Formula	Symmetry	Case	Functional	Result
Ga2Zn3Sr2	C2/m	-	r2SCAN	electrons per atom (filled shells, Zn 3d) 10; band centre from the Fermi level (filled shells, Zn 3d) -7.51 eV; electrons per atom (filled shells, Ga 4s) 1.6; band centre from the Fermi level (filled shells, Ga 4s) -5.97 eV; electrons per atom (filled shells, Ga 4p) 3.2; band centre from the Fermi level (filled shells, Ga 4p) -2.07 eV
Co9MnTi2	R3m	-	r2SCAN	energy of formation -0.05 eV per atom
HgGeTe	P3m1	-	r²SCAN+rVV10	shear modulus 13.3 GPa; Young's modulus 33.6 GPa; Poisson ratio 0.27; density 8.21 g/cm³; hydrostatic bulk modulus 23.9 GPa; universal anisotropy index 3.7
HfGa2Sr3O8	P-3m1	-	r2SCAN	energy of formation -2.89 eV per atom
Mo2Mn2NaO10H3	C2/m	-	r²SCAN+U	electron density of states mass 11 m_e; effective density of conduction states at 300 K 9.5e+20 per cm³; distance to the next conduction band of its spin 0.00 eV; hole mass 5.1 m_e; hole density of states mass 8.1 m_e; effective density of valence states at 300 K 5.7e+20 per cm³
CrMnCo2	I4/mmm	-	r2SCAN	electrons per atom (filled shells, Cr 3d) 5.1; band centre from the Fermi level (filled shells, Cr 3d) -2.15 eV; electrons per atom (filled shells, Mn 3d) 5.7; band centre from the Fermi level (filled shells, Mn 3d) -2.91 eV; electrons per atom (filled shells, Co 3d) 7.8; band centre from the Fermi level (filled shells, Co 3d) -2.31 eV
Sn2Pd2Ba	P21/m	119Sn nuclear gamma resonance (NGR) spectrum	r2SCAN	mean isomer shift against CaSnO3 or SnO2 1.98 mm/s
AuPd8V2	C2/m	-	r2SCAN	electrons per atom (filled shells, V 3d) 3.7; band centre from the Fermi level (filled shells, V 3d) -2.08 eV; electrons per atom (filled shells, Pd 4d) 9.3; band centre from the Fermi level (filled shells, Pd 4d) -2.95 eV; electrons per atom (filled shells, Au 5d) 9.7; band centre from the Fermi level (filled shells, Au 5d) -4.27 eV
NiGd4O4Se4	C2/m	-	r2SCAN	volume 18.7 Å³ per atom
Mo2VCsO8	P-3m1	-	r²SCAN+U	gap slope with pressure -27.1 meV/GPa; calculated gap slope with log volume 0.65 eV; calculated least direct gap slope with log volume 0.65 eV; log moment slope with log volume 0.03; hydrostatic bulk modulus 24.0 GPa
Zn4CoY5	P4/mmm	-	r²SCAN+SOC	orbital moments (spins along c, Co) 0.058 μB; orbital moments (spins along a, Co) 0.059 μB
Sn2O4C	P212121	-	r2SCAN	electron mass (along a) 0.87 m_e; electron mass (along b) 1.4 m_e; electron mass (along c) 3.9 m_e
C10H10Cl2N6O2Zn	P21/m	-	r²SCAN+rVV10	mean electron mass 3.00 electron masses
Y6As3P2S	C2/m	-	r2SCAN	elastic constant (C46) -8.7 GPa
CuLaSi	P63/mmc	-	r2SCAN	states at the Fermi level per eV per atom of its element (La 5d) 0.52; states at the Fermi level per eV per atom of its element (La 4f) 0.029; states at the Fermi level per eV per atom of its element (Cu 3d) 0.059; states at the Fermi level per eV per atom of its element (Si 3p) 0.17
ScLa3S6	Pnnm	-	r2SCAN	elastic constant (C11) 121 GPa; elastic constant (C12) 56.2 GPa; elastic constant (C13) 47.0 GPa; elastic constant (C22) 110 GPa; elastic constant (C23) 50.4 GPa; elastic constant (C33) 143 GPa
Al16Rh3Sc4	P4/mmm	-	r2SCAN	interband ε2 (3 eV) 15; interband ε2 (5 eV) 9.6
Au4Y3Si2	C2/m	-	r2SCAN	interband ε2 (3 eV) 7.4; interband ε2 (5 eV) 9.3
Np2Ba3O7	I4/mmm	-	r²SCAN+U	largest spin moment within a sphere 2.59 μB
C8H18N10S2	P-1	-	r²SCAN+rVV10	mean Bader basin volume (C) 9.2 Å³; mean Bader basin volume (H) 5.4 Å³; mean Bader basin volume (N) 13.6 Å³; mean Bader basin volume (S) 17.4 Å³
Al2CuPt9	P4/mmm	-	r2SCAN	energy of formation -0.51 eV per atom
Bi2AsSe	R-3m	-	r²SCAN+rVV10	reflectance (450 nm) 84 %; reflectance (550 nm) 83 %; reflectance (633 nm) 81 %; reflectance (650 nm) 81 %
GaMgSm	P-62m	-	r2SCAN	plasma frequency 1.27 eV; rms Fermi velocity 3.86 ×10⁵ m/s; resistivity times mean free path 125 ×10⁻¹⁶ Ω m²; lowest plasma frequency 0.98 eV; highest plasma frequency 1.71 eV; resistivity times mean free path along best axis 72.2 ×10⁻¹⁶ Ω m²
CsNa2NpI8	P2/m	-	r²SCAN+U	nearest neighbours (Np–I) 3.00 Å; nearest neighbours (Na–I) 3.22 Å; nearest neighbours (Cs–I) 3.83 Å